| formula | symmetry | case | method | remark | principal ¹⁷O hyperfine value (smallest in size) [MHz] | principal ¹⁷O hyperfine value (middle in size) [MHz] | principal ¹⁷O hyperfine value (largest in size) [MHz] | core-polarization part of the isotropic ¹⁷O hyperfine coupling [MHz] |
|---|---|---|---|---|---|---|---|---|
| monoclinic HfO2 | P21/c | Fe on Hf's site, charge +1, spin 5/2, about C1 symmetry, nucleus: O with 1 Fe at 2.21 Å and 2 Hf at 2.21 to 2.25 Å, 2.21 Å from the atom with the most spin | HSE | - | 1.64 | 9.89 | -67.1 | 23.6 |
| θ-alumina | - | N incorporated on the O sublattice (N_O), charge 0, spin 1/2, on the O site with 3 Al at a mean 1.79 Å, about Cs symmetry, nucleus: O with 4 Al at 1.79 to 2.00 Å, 2.86 Å from the atom with the most spin, mean of 2 alike | HSE | - | 0.39 | 0.43 | -3.39 | 0.70 |
| α-quartz SiO2 | P3221 | B on Si's site next to Mg on Si's site, charge -2, spin 1/2, about C1 symmetry, nucleus: O with 1 B at 1.45 Å and 1 Si at 1.59 Å, 2.3 Å from the atom with the most spin | HSE | - | -7.22 | -7.66 | -37.8 | 7.92 |
| monoclinic gallium oxide | - | Mg–H complex (Mg_Ga–Hᵢ), charge +1, spin 1/2, on the Ga site with 6 O at a mean 2.00 Å, about C1 symmetry, nucleus: O with 2 Ga at 1.82 Å and 1 Mg at 1.97 Å, 2.83 Å from the atom with the most spin | HSE | - | -0.42 | -0.57 | -17.4 | 4.47 |
| InGaZnO4 | P2/m | Al on Zn's site next to interstitial O, Ga and Zn ordered in rows, charge 0, spin 1/2, about C1 symmetry, nucleus: O with 2 Ga at 1.83 to 1.88 Å and 2 Zn at 2.05 to 2.25 Å, 2.49 Å from the atom with the most spin | HSE | this charge is never the stable one | -14.4 | -14.4 | -27.8 | 3.28 |